formula & symmetry & system & theory & remark & formation energy [eV per atom] & lab value \\
\hline
lead iron bismuth oxide (Pb$_2$FeBiO$_6$) & Fm-3m & - & LAK & doubtful: it includes the strain energy of another functional's geometry & -1.31 & - \\
Hg$_4$BeSe$_3$Te$_2$ & Imm2 & - & LAK & doubtful: it includes the strain energy of another functional's geometry & -0.08 & - \\
La$_2$YAg intermetallic & I4/mmm & - & PBEsol & - & -0.12 & - \\
W3As4 & I4/mmm & - & PBEsol & - & 0.10 & - \\
δ-AlK$_3$F$_6$ & - & initial space group: Fm-3m & LDA & - & -3.37 & AlK3F6 (tetragonal, I41/a): formation enthalpy = -3326.3 kJ/mol, or -3.4475 eV/atom (298 K) \\
zinc lead mercury selenide (ZnPbHg$_6$Se$_8$) & Pm & - & PBEsol & - & -0.24 & - \\
Fe7Ni & Cmmm & - & MACE-MPA-0 (machine-learned potential) & - & 0.00 & - \\
lanthanum tin bromide (La$_2$SnBr$_2$) & R-3m & - & r2SCAN+rVV10 & - & -1.78 & - \\
Sn$_3$Lu$_4$GeO$_{14}$ & R-3m & - & r2SCAN & - & -2.84 & - \\
Mn2NiSn & P4/mmm & - & LAK & doubtful: it includes the strain energy of another functional's geometry & -0.04 & - \\
Rb2CaMgSb2 & P-4m2 & - & PBEsol+D3 & doubtful: it includes the strain energy of another functional's geometry & -0.79 & - \\
Au2InSn & Pmmn & started as P21/m & MACE-MPA-0 (machine-learned potential) & - & -0.21 & - \\
AlIn$_6$As$_2$Sb$_5$ & Cm & - & LDA & doubtful: it includes the strain energy of another functional's geometry & -0.14 & - \\
HgScAu intermetallic & P-62m & - & r2SCAN & - & -0.59 & - \\
MnBO$_3$ & R-3c & - & r2SCAN & - & -2.34 & - \\
B2NAs & P3m1 & - & optB88-vdW & doubtful: it includes the strain energy of another functional's geometry & 0.29 & - \\
Cr$_2$Os intermetallic & Fd-3m & - & PBEsol & - & 0.00 & - \\
ZrMn$_2$Al$_5$ intermetallic & I4/mmm & - & PET-OMat-S (machine-learned potential) & - & -0.39 & - \\
TaPt$_2$Al$_3$ intermetallic & P4/mmm & - & r2SCAN & - & -0.77 & - \\
zinc tin mercury sulfide (Zn$_3$SnHg$_2$S$_6$) & P1 & - & optB86b-vdW & doubtful: it includes the strain energy of another functional's geometry & -0.53 & - \\
β-FeB & Pnma & - & RPA@PBEsol & doubtful: it includes the strain energy of another functional's geometry & -0.29 & formation enthalpy = -71.2 kJ/mol (orthorhombic) \\
AlBN2 & P21/m & - & RPA@r2SCAN & - & 0.15 & - \\
Bi$_2$Pb$_2$S$_3$Po$_2$ & P-3m1 & - & mBEEF & doubtful: it includes the strain energy of another functional's geometry & -0.33 & - \\
TiTcPdAl intermetallic & F-43m & - & r2SCAN & - & -0.73 & - \\